DFT results

Sn₅MgSe₆ [#12] by r2SCAN meta-GGA => theoretical E_gap 0.34 eV